Simulation summary

Calculations on YZrSbO6 in P2_1/c (spin-paired calculation) with r²SCAN yield a ΔEf of -3.0 eV/atom.
With r²SCAN, we obtain for P2O3F4 in C2/c a density ρ of 2.28 g/cc and an E_coh of 4.60 eV/atom.